First-principles data

When α-Al (100)/orthorhombic InBr (010), fit 2 is calculated with r2SCAN+rVV10, the shortest interfacial contact distance is 3.03 Å and the interfacial dipole shift is 0.291 eV.
We ran r2SCAN+rVV10 on Fm-3m Pt(100) on P21/c NdS2(010), fit 3 (remark: this method failed a lab check: work of separation) and found that its work of interfacial separation is 2.13 J/m².
We ran r2SCAN+rVV10 on Pbam Ti9Se2(100) on P21/m HfS3(001) and found that its shortest interfacial contact distance is 2.28 Å and its interfacial dipole shift is -0.852 eV.
We ran r2SCAN+rVV10 with HSE06 band edges on the orthorhombic GeSe (001)/cubic SiGe (110) heterointerface and found that its valence-band offset (GeSe minus SiGe) is -0.305 eV and its conduction-band offset (GeSe minus SiGe) is 0.0186 eV.
When Pt on ZnS(001) is calculated with r2SCAN with HSE06 band edges (remark: this method failed a lab check: a barrier's change between two contacts on one III–V crystal; this method failed a lab check: a barrier's change between two nitrides or other such compounds on Si or Ge), the E_c − E_F at the interface is 1.69 eV and the E_F − E_v at the interface is 1.67 eV. When Pt on ZnS is measured, the Schottky barrier for electrons is 1.84 eV (300 K, n-type).
We ran r2SCAN+rVV10 on cubic BaMoO3 (100)/cubic Ca (100) and found that its work of interfacial separation is 3.00 J/m², its shortest interfacial contact distance is 2.45 Å and its contact potential difference Φ(BaMoO3) − Φ(Ca) is 0.184 eV.
We ran DFT (r2SCAN) on a Bi3Pt gate electrode on amorphous HfO2 (remark: a learned potential made the glass) and found that its metal work function after separation from the dielectric is 4.02 eV and its unrelaxed work of adhesion is 0.222 J/m².
We ran r2SCAN+rVV10 on body-centered cubic Li (111)/hexagonal Ta3AlC2 (0001) and found that its work of interfacial separation is 2.39 J/m², its shortest interfacial contact distance is 2.91 Å and its contact potential difference Φ(Li) − Φ(Ta3AlC2) is -2.22 eV.
When orthorhombic P2O5 (100)/hexagonal CdS (11-20) is calculated with r2SCAN+rVV10, the work of interfacial separation is 0.141 J/m², the shortest interfacial contact distance is 2.60 Å and the interfacial dipole shift is -0.305 eV.
When orthorhombic WP2 (021)/orthorhombic PdS2 (001) is calculated with r2SCAN+rVV10, the shortest interfacial contact distance is 2.78 Å and the interfacial dipole shift is 0.585 eV.
When monolayer MoSe2 stacked on monolayer WTeS is calculated with r2SCAN+rVV10 with HSE06 band edges, the conduction-band offset (MoSe2 minus WTeS) is 0.537 eV.
We ran r2SCAN with hybrid band edges on an amorphous Si0.6Nb0.4O1.6N0.4/GaN gate stack (remark: a learned potential made the glass; this method failed a lab check: barrier for electrons) and found that its conduction band offset (CBO, Si0.6Nb0.4O1.6N0.4 relative to GaN) is 1.51 eV.
When A15 Nb3Au (111)/rhombohedral Bi2Te3 (0001) is calculated with r2SCAN+rVV10 (remark: this method failed a lab check: work of separation), the work of interfacial separation is 2.18 J/m².
When RhSi on a BAs (001) substrate is calculated with r2SCAN with HSE06 band edges (remark: this method failed a lab check: a barrier's change between two contacts on one III–V crystal; this method failed a lab check: a barrier's change between two nitrides or other such compounds on Si or Ge), the E_c − E_F at the interface is 1.45 eV and the E_F − E_v at the interface is 0.310 eV.
When P41212 Ti5Si4(001) on P4/nmm LaOF(001) is calculated with r2SCAN+rVV10 with HSE06 band edges (remark: this method failed a lab check: a barrier's change between two metals on one substrate), the E_c − E_F at the interface is 2.46 eV and the E_F − E_v at the interface is 3.94 eV.
We ran r2SCAN+rVV10 on InAl2N3 (space group Cmc21) and found that its B_0 is 189 GPa.